Task: estimate the DFT-HSE06 result for Sc on the Y site (17-fold site) in yttrium silicide (YSi₃) (I4/mmm, tetragonal) (1/8 substitution).
Answer: substitutional energy 0.56 eV

Task: estimate the r2SCAN+rVV10+SOC result for Cd on the Al site in intermetallic Ti₅ZnAl₂ (C2/m, monoclinic) (1/8 substitution).
Answer: substitutional energy 1.09 eV